Calculated properties

crystal	case	functional	remark	energy of the initial state relative to the neutral dangling bond alone and H2 in the gas [eV]	energy of the transition state relative to the neutral dangling bond alone and H2 in the gas [eV]	energy of the final state relative to the neutral dangling bond alone and H2 in the gas [eV]	reaction energy from separated reactants to separated products [eV]
near-interface C dangling bond backed by three Si, SiO2 on the polar faces of 4H-SiC, model 3	0.8 Å into the 4H-SiC from interface 2, the C face, (000-1), of 4H-SiC against SiO2, total charge 0, reaction: C• + H2 → C-H + H	HISS	one path at one site in one model; the same calculation in HSE06 missed its lab check	0.80	0.94	0.59	0.13
near-interface Si dangling bond backed by three O, SiO2 on Si(111)	4.8 Å into the amorphous SiO2 from interface 2, total charge 0, reaction: Si• + H2 → Si-H + H	RPBE	one path at one site in one model; the same calculation in HSE06 missed its lab check	0.38	0.81	0.65	0.50
an N dangling bond (backed by two Si) near the interface of Si3N4 on the polar faces of Al0.25Ga0.75N	5.2 Å into the amorphous Si3N4 from interface 1, the metal face, (0001), of Al0.25Ga0.75N against Si3N4, total charge 0, reaction: N• + H2 → N-H + H	HSE06	one path at one site in one model; not checked against measurements	0.44	1.11	0.27	0.08